Calculated properties

CsSrCO₃F (Amm2), sodium atom occupying a strontium lattice site, 1-in-4 replacement by r2SCAN → total spin moment per cell 0.999 Bohr magnetons, highest spin magnetic moment among all atomic sites 0.104 Bohr magnetons
wolframite-type nickel molybdate (P2/c), gold atom occupying a nickel lattice site, 1-in-4 replacement by PBEsol+SOC (remark: not the ground state; doubtful: the moment doesn't fit the electron count, so bands are partly filled on this k-mesh) → total spin moment per cell 5.6 Bohr magnetons, highest spin magnetic moment among all atomic sites 1.481 Bohr magnetons, highest atom-resolved orbital moment m_L in absolute value 0.150 Bohr magnetons
Cs₂SbSnH (P1̄), neutral antimony interstitial, 30 atoms per supercell by r2SCAN+D3(BJ)-ATM → total spin moment per cell 0.999 Bohr magnetons, highest spin magnetic moment among all atomic sites 0.186 Bohr magnetons
LuAlNb₂O₈ (P1), titanium atom occupying a niobium lattice site (6-fold site), 1-in-6 replacement by N12 → total spin moment per cell 1.002 Bohr magnetons, highest spin magnetic moment among all atomic sites 0.710 Bohr magnetons
Cs2IrOCl5 (Cmcm), Se substituting for O, 1 in 4 by LDA → total spin moment per cell 6 Bohr magnetons, highest spin magnetic moment among all atomic sites 0.906 Bohr magnetons
UAu2Sn (R-3m), Ga substituting for Sn, 1 in 8 by r2SCAN → total spin moment per cell 0.000 Bohr magnetons
MgAl₂O₄ (magnesium aluminate) (Cmcm), gold atom occupying a magnesium lattice site, 1-in-10 replacement by r2SCAN+D4 → total spin moment per cell 1 Bohr magnetons, highest spin magnetic moment among all atomic sites 0.507 Bohr magnetons
NaNpCO₅ (Pmn2₁), neutral sodium interstitial, 32 atoms per supercell by PBEsol → total spin moment per cell 9 Bohr magnetons, highest spin magnetic moment among all atomic sites 1.715 Bohr magnetons
PdGeS₂Se (C2/m), phosphorus atom occupying a sulfur lattice site (2-fold site), 1-in-12 replacement by r2SCAN → total spin moment per cell 1 Bohr magnetons, highest spin magnetic moment among all atomic sites 0.453 Bohr magnetons
La₂SnO₅ (Pbam), bismuth atom occupying a tin lattice site, 1-in-4 replacement by SCAN → total spin moment per cell 0.938 Bohr magnetons, highest spin magnetic moment among all atomic sites 0.131 Bohr magnetons
SrBi₂O₆ (P3̄1m), sodium atom occupying a bismuth lattice site, 1-in-6 replacement by r2SCAN → total spin moment per cell 4 Bohr magnetons, highest spin magnetic moment among all atomic sites 0.515 Bohr magnetons
AgGaSe₂O₈ (C2/m), neutral gallium monovacancy, 48 atoms per supercell by r2SCAN+D3(BJ)-ATM → total spin moment per cell 3 Bohr magnetons, highest spin magnetic moment among all atomic sites 0.421 Bohr magnetons
lanthanum stannate pyrochlore, iron atom occupying a tin lattice site, 1-in-8 replacement by PBEsol (remark: doubtful: the cell isn't fully relaxed) → total spin moment per cell 4 Bohr magnetons, highest spin magnetic moment among all atomic sites 3.252 Bohr magnetons
ilmenite-type zinc metatitanate (R3̄), nickel atom occupying a zinc lattice site, dopant: Ni, 12.5% by r2SCAN → total spin moment per cell 2 Bohr magnetons, highest spin magnetic moment among all atomic sites 1.667 Bohr magnetons
SrSnO₃ (strontium stannate) (Imma), carbon atom occupying an oxygen lattice site (3-fold site), 1-in-18 replacement by EV93 → total spin moment per cell 1.998 Bohr magnetons, highest spin magnetic moment among all atomic sites 0.794 Bohr magnetons
MnZn₂WO₆ (R3), bismuth atom occupying a manganese lattice site, 1-in-4 replacement by r2SCAN (remark: not the ground state) → total spin moment per cell 14 Bohr magnetons, highest spin magnetic moment among all atomic sites 4.244 Bohr magnetons
SbN₂F₅ (Immm), carbon atom occupying a nitrogen lattice site, 1-in-8 replacement by r2SCAN+D3(BJ)-ATM (remark: doubtful: the cell isn't fully relaxed) → total spin moment per cell 1 Bohr magnetons, highest spin magnetic moment among all atomic sites 0.291 Bohr magnetons
α-quartz silica, lithium atom occupying a silicon lattice site, dopant: Li, 16.7% by WC → total spin moment per cell 3 Bohr magnetons, highest spin magnetic moment among all atomic sites 0.449 Bohr magnetons
Mg₂BiAsO₆ (Cmcm), phosphorus atom occupying an oxygen lattice site (3-fold site), dopant: P, 4.17% by r2SCAN → total spin moment per cell 1 Bohr magnetons, highest spin magnetic moment among all atomic sites 0.380 Bohr magnetons
Ba₃Si₆N₂O₁₂ (P3̄), carbon atom occupying a nitrogen lattice site, 1-in-4 replacement by WC → total spin moment per cell 1 Bohr magnetons, highest spin magnetic moment among all atomic sites 0.672 Bohr magnetons
Ga₂AlP₃ (Cm), neutral phosphorus monovacancy (site 4 of 6), 36 atoms per supercell by PBEsol (remark: doubtful) → total spin moment per cell 0.199 Bohr magnetons, highest spin magnetic moment among all atomic sites 0.020 Bohr magnetons
Ca₂MgS₃ (P3̄m1), lithium atom occupying a magnesium lattice site, 1-in-4 replacement by N12 (remark: doubtful: the moment doesn't fit the electron count, so bands are partly filled on this k-mesh) → total spin moment per cell 0.526 Bohr magnetons, highest spin magnetic moment among all atomic sites 0.037 Bohr magnetons
ZnTa2O6 (P42/mnm), Ru substituting for Ta, 1 in 8 by rVV10 → total spin moment per cell 3.009 Bohr magnetons, highest spin magnetic moment among all atomic sites 1.908 Bohr magnetons
Ba2HfS4 (P21/m), As substituting for S (site 1 of 3), 1 in 16 by PBEsol → total spin moment per cell 1 Bohr magnetons, highest spin magnetic moment among all atomic sites 0.393 Bohr magnetons
CrAl₇ (Fm3̄m), neutral nitrogen at an interstitial site, 32 atoms per supercell by LDA (remark: doubtful) → total spin moment per cell 10.65 Bohr magnetons
InAl3P3As (Pmm2), neutral Al vacancy (site 3 of 3), 32-atom cell by PBEsol (remark: doubtful) → total spin moment per cell 0.922 Bohr magnetons
Ba₂IrZnO₆ (Fm3̄m), fluorine atom occupying an oxygen lattice site, 1-in-18 replacement by r2SCAN+D3(BJ)-ATM (remark: not the ground state) → total spin moment per cell 8 Bohr magnetons, highest spin magnetic moment among all atomic sites 1.237 Bohr magnetons
wolframite-type GaTaO4 (P2/c), Re substituting for Ta, 1 in 4 by r2SCAN+rVV10 → total spin moment per cell 2 Bohr magnetons, highest spin magnetic moment among all atomic sites 1.026 Bohr magnetons
LaBiAl₂O₆ (R32), lead atom occupying a bismuth lattice site, 1-in-4 replacement by r2SCAN+rVV10 → total spin moment per cell 1 Bohr magnetons, highest spin magnetic moment among all atomic sites 0.170 Bohr magnetons
Ga₃Al₅As₄Sb₄ (R3m), silicon atom occupying an antimony lattice site (site 4 of 4), 1-in-12 replacement by r2SCAN (remark: doubtful) → total spin moment per cell 0.250 Bohr magnetons, highest spin magnetic moment among all atomic sites 0.041 Bohr magnetons
HfGe₂SiO₈ (Pm), neutral germanium monovacancy (site 1 of 2), 48 atoms per supercell by r2SCAN → total spin moment per cell 3.99 Bohr magnetons, highest spin magnetic moment among all atomic sites 0.704 Bohr magnetons
Mg₂IrInO₆ (R3), neutral magnesium monovacancy (site 2 of 2), 40 atoms per supercell by TASK (remark: not the ground state) → total spin moment per cell 10 Bohr magnetons, highest spin magnetic moment among all atomic sites 1.591 Bohr magnetons